DFT results

HSE06 (relaxed in HSE06) gives interstitial H in amorphous Ga-Zn oxide (Ga:Zn = 1:1) (162-atom sample no. 6) (remark: a learned potential made the glass; the activation energy is too high, to judge by measurements) a long-range migration barrier from the deepest site (charge +1) of 1.35 eV.

LAK + defect scattering theory predicts that a nickel-for-aluminum substitution in Al₃Zr [I4/mmm] (4e sublattice of Al, Strukturbericht D0_23) (remark: not checked against measurements) has a residual resistivity in the dilute limit (averaged over directions) of 15.7 μΩ cm per at.%.

r2SCAN ΔSCF gives a Ga atom (neighbours O at 1.81, 1.82, 1.85 and 1.91 Å; nearest metal In at 3.05 Å; 3.91 Å from the defect) at interstitial H (charge +1; as a hydroxyl; nearest metals In at 2.8 Å, Ga at 2.9 Å, In at 2.9 Å, In at 3.1 Å and In at 3.1 Å) in non-crystalline In-Ga oxide of metal composition In:Ga = 3:1 (remark: not checked against measurements; a learned potential made the glass; includes a lasting rearrangement of the glass; without the cell's charged background, about 0.2 eV higher per unit of positive charge) a core-level Ga 2p binding-energy shift (relative to its element's mean in the defect-free film) of 0.18 eV.

r²SCAN predicts that a sulfur-for-oxygen substitution neighboring a missing silicon atom in low quartz (O₂Si) (q = +2) has a Bader charge of O (one atom 2.1 Å from the defect's centre) of -1.42 e, a Bader charge of O (one atom 2.3 Å from the defect's centre) of -1.39 e, a Bader charge of O (one atom 2.6 Å from the defect's centre) of -1.60 e, a Bader charge of Si (one atom 2.8 Å from the defect's centre) of 3.21 e, a Bader charge of O (mean over 2 atoms 2.9 Å from the defect's centre) of -1.60 e and a Bader charge of O (one atom 3.0 Å from the defect's centre) of -1.41 e.